Computed values

With PET-MAD corrected by r²SCAN, by classical dynamics, we obtain for Pa3AsN4 [R-3m, no. 166] (temperature: 1600) an average coefficient of linear thermal expansion between 300 K and 1600 K from MD simulations using a DFT-corrected machine-learning potential of 9.4 ×10⁻⁶ K⁻¹.
With PET-MAD corrected by r²SCAN, by classical dynamics, we obtain for Zr16N17 [P-3m1, no. 164] (temperature: 1600) an average coefficient of linear thermal expansion between 300 K and 1600 K from MD simulations using a DFT-corrected machine-learning potential of 7.0 ×10⁻⁶ K⁻¹.